Computed values

zinc-blende GaBi, Ge replacing Ga (Ge_Ga), 1 out of 16; GGA-PBEsol; substitutional energy 0.6 eV
OsRu3B8 (#38), Fe replacing Ru (Fe_Ru) (site 2 of 2), 1 out of 9; MACE-MPA-0 (machine-learned potential); substitutional energy 0.5 eV